| formula | case | functional | remark | result |
|---|---|---|---|---|
| diamond(100)-(2×1), with one H on each dimer atom, after replacing 1.0 H per nm² by Br | 1.01 nm² cell | r²SCAN+rVV10 | - | q_Br from Bader charge analysis, averaged over added Br with 1 C in the first coordination shell -0.22 e; mean length of the Br-C bonds formed by added Br with C coordination number 1 2.005 Å |
| HF-covered tetragonal SrTiO3(001), SrO-terminated, at 9.9 HF per nm², starting from the bare surface | simulation cell with a 1.21 nm² cross-section parallel to the surface | r²SCAN+rVV10 | a rebuilt layer, which a real surface needn't reach | q_H from Bader charge analysis, averaged over added H with 1 O in the first coordination shell 0.63 e; mean length of the H-O bonds formed by added H with O coordination number 1 0.980 Å |
| I adsorbed on clean Si(111)-2×2 (adatom and rest-atom structure), 2.6 atoms/nm² | simulation cell with a 1.53 nm² cross-section parallel to the surface | r²SCAN+rVV10 | a rebuilt layer, which a real surface needn't reach | q_I from Bader charge analysis, averaged over added I with 1 Si in the first coordination shell -0.53 e; mean length of the I-Si bonds formed by added I with Si coordination number 1 2.477 Å |
| hydroxylated monoclinic ZrO2(001), with 7.5 bridging OH per nm², after replacing 1.9 OH per nm² by Cl | simulation cell with a 1.07 nm² cross-section parallel to the surface | r²SCAN+rVV10 | - | q_Cl from Bader charge analysis, averaged over added Cl with 2 Zr in the first coordination shell -0.69 e; mean length of the Cl-Zr bonds formed by added Cl with Zr coordination number 2 2.656 Å |
| initially bare Si-Co-Si-trilayer-terminated CoSi2(111) after adsorption of 12.8 Cl per nm² | simulation cell with a 1.10 nm² cross-section parallel to the surface | r²SCAN+rVV10 | a rebuilt layer, which a real surface needn't reach | q_Cl from Bader charge analysis, averaged over added Cl with 1 Si in the first coordination shell -0.75 e; mean length of the Cl-Si bonds formed by added Cl with Si coordination number 1 2.048 Å |
| amorphous Si2N2O with 1.7 NH2, 3.4 OH and 3.4 NH per nm², after adsorbing 5.1 HF per nm² | 1.18 nm² cell | r²SCAN+rVV10 | a rebuilt layer, which a real surface needn't reach; one patch of a glass that a learned potential made; the starting surface has a lower form | q_H from Bader charge analysis, averaged over added H with 1 N in the first coordination shell 0.41 e; mean length of the H-N bonds formed by added H with N coordination number 1 1.015 Å |
| β-Si3N4(10-10) with 4.5 NH2 and 4.5 NH per nm², after replacing 1.5 NH2 per nm² by F | 1.32 nm² cell | r²SCAN+rVV10 | - | q_F from Bader charge analysis, averaged over added F with 1 Si in the first coordination shell -0.89 e; mean length of the F-Si bonds formed by added F with Si coordination number 1 1.615 Å |
| S adsorbed on clean Rh(111), coverage 5.4 nm⁻² | simulation cell with a 0.75 nm² cross-section parallel to the surface | r²SCAN+rVV10 | r2SCAN+rVV10's magnetism here may be an artefact | average net charge from Bader analysis per added S atom in the fcc hollow position, coordinated by 3 Rh -0.27 e; mean sulfur–rhodium bond length for added sulfur bound to 3 rhodium atoms in a face-centered cubic hollow site 2.249 Å |
| initially bare hexagonal La2O3(0001), after replacing 3.3 O per nm² by 2 F each | 1.20 nm² cell | r²SCAN+rVV10 | a rebuilt layer, which a real surface needn't reach | q_F from Bader charge analysis, averaged over added F with 3 La in the first coordination shell -0.84 e; mean length of the F-La bonds formed by added F with La coordination number 3 2.537 Å |
| N adsorbed on clean Nb(110), coverage 3.3 nm⁻² | simulation cell with a 0.92 nm² cross-section parallel to the surface | r²SCAN+rVV10 | - | q_N from Bader charge analysis, averaged over added N with 5 Nb in the first coordination shell -1.64 e; mean length of the N-Nb bonds formed by added N with Nb coordination number 5 2.187 Å |
| hydroxylated α-Al2O3(1-102), with 4.1 terminal OH and 4.1 bridging OH per nm², after adsorbing 6.6 HF per nm² | simulation cell with a 1.22 nm² cross-section parallel to the surface | r²SCAN+rVV10 | a rebuilt layer, which a real surface needn't reach; the starting surface has a lower form | q_F from Bader charge analysis, averaged over added F with 1 Al in the first coordination shell -0.87 e; mean length of the F-Al bonds formed by added F with Al coordination number 1 1.751 Å |
| O adsorbed on clean Au(111), coverage 3.4 nm⁻² | simulation cell with a 0.87 nm² cross-section parallel to the surface | r²SCAN+rVV10 | a rebuilt layer, which a real surface needn't reach | q_O from Bader charge analysis, averaged over added O with 3 Au in the first coordination shell -0.83 e; mean length of the O-Au bonds formed by added O with Au coordination number 3 2.054 Å |
| H-passivated Ge(110) (one H per top Ge atom) in which 2.2 H/nm² have been swapped for Br | simulation cell with a 1.36 nm² cross-section parallel to the surface | r²SCAN+rVV10 | - | q_Br from Bader charge analysis, averaged over added Br with 1 Ge in the first coordination shell -0.48 e; mean length of the Br-Ge bonds formed by added Br with Ge coordination number 1 2.356 Å |
| a-Ta2O5 with surface OH (rearranged structure) after OH → Br exchange at 0.8 sites/nm² | simulation cell with a 1.27 nm² cross-section parallel to the surface | r²SCAN+rVV10 | one patch of a glass that a learned potential made; the starting surface has a lower form | q_Br from Bader charge analysis, averaged over added Br with 1 Ta in the first coordination shell -0.64 e; mean length of the Br-Ta bonds formed by added Br with Ta coordination number 1 2.622 Å |
| initially bare Pd(111), after adsorbing 11.4 Br per nm² | 0.79 nm² cell | r²SCAN+rVV10 | a rebuilt layer, which a real surface needn't reach; its electronic state is in doubt; r2SCAN+rVV10's magnetism here may be an artefact | average Bader partial charge on added Br with 2-fold Pd coordination and at least one bonded Pd more than 0.6 Å above it -0.27 e; mean Br–Pd bond distance for added Br coordinated to 2 Pd and lying more than 0.6 Å below at least one of them 2.495 Å |
| initially bare InP(110), after adsorbing 2.0 O per nm² | 1.47 nm² cell | r²SCAN+rVV10 | a rebuilt layer, which a real surface needn't reach | mean QTAIM charge of added O bound to 1 In and 1 P -1.47 e; average O–In bond distance of added O atoms bonded to 1 In and 1 P 2.135 Å; mean O-P bond length for added O bonded to 1 In and 1 P 1.527 Å |